Simulation summary

Compound & Space group & Case & Method & Remark & Electron effective mass [electron masses] \\
\hline
In5LiS4Se4 & P-42m, tetragonal & - & SCAN+rVV10 & - & 0.19 \\
InMg2PN4 & Pmn21, orthorhombic & - & PBEsol & - & 0.28 \\
CdLiCsSe2 & I-4m2, tetragonal & - & HSE12s & - & 0.22 \\
AuI & C2/m & sheet, 4 layers & MS0 & - & 1.08 \\
Ga2In2BAs5 & I-4m2, tetragonal & - & HSE06 & - & 0.06 \\
SiGeC3 & Cm, monoclinic & - & GLLB-SC & - & 0.39 \\
Ag2CaS2 & P-3m1, trigonal & - & TM & - & 0.17 \\
CdIn2GeSe4 & I-42m, tetragonal & - & r2SCAN & doubtful: the gap is so narrow that the bands may be inverted & 0.45 \\
TaSr5Sb3O15 & P3m1, trigonal & - & r2SCAN & - & 0.43 \\
ordered Mg0.5Cd0.5Te0.25S0.75 & Cm, monoclinic & - & SOGGA & - & 0.17 \\
PdRb2H4 & I4/mmm, tetragonal & - & r2SCAN & - & 0.80 \\
ordered GeS0.5Se0.5 & P21/c, monoclinic & - & LDA & - & 0.25 \\
SnGeSTe & Pm & - & LDA & - & 0.26 \\
Sn2Hg3RbCsS8 & P1, triclinic & - & optB88-vdW & - & 0.28 \\
tetragonal H4NBr & - & two-dimensional crystal, N = 2 layers & HSE06+D3 & - & 0.44 \\
ordered Hf0.8Zr0.2SSe & Cm, monoclinic & - & r2SCAN+D3(BJ) & doubtful & 0.60 \\
HfInAgS3 & Cmcm, orthorhombic & - & r2SCAN & - & 0.37 \\
ordered Cs2Te0.5S0.5Se2 & Cm, monoclinic & - & PBEsol & - & 0.53 \\
ordered CdS0.2Se0.6Te0.2 & R3m, rhombohedral & - & r2SCAN & - & 0.09 \\
PbCs2SbH & P21/m, monoclinic & - & rMS-RPBEl & - & 0.18 \\
ordered AgTe0.5S1.5 & Cc, monoclinic & - & MS1 & - & 0.51 \\
ordered Mg0.4Cd0.2Zn0.4Se & Imm2, orthorhombic & - & HISS & - & 0.17 \\
Fr4NaAg3S4 & C2/m & - & TASK & - & 0.64 \\
AlB2AsPSb & Cm & - & PBEsol & doubtful & 0.38 \\
Bi2Sb4SeTe8 & Cm & sheet, 2 layers & r2SCAN+D3(BJ) & - & 0.11 \\
beta-TeI & - & - & r2SCAN+D3(BJ) & - & 0.32 \\
CdTlRbSe2 & C2/m, monoclinic & - & r2SCAN & - & 0.58 \\
ordered Hg0.5Zn0.5S0.5Se0.5 & Cm, monoclinic & - & r2SCAN & - & 0.07 \\
BiTlNaCs & R3m, rhombohedral & - & r2SCAN & - & 0.29 \\
BeZn3S4 & I-42m & - & HSE06 & - & 0.23 \\
BeBaPH & P3m1, trigonal & - & vdW-DF3-opt1 & - & 1.20 \\
SrCaMgPBi & Cmc21, orthorhombic & - & PBEsol+D3 & - & 0.28 \\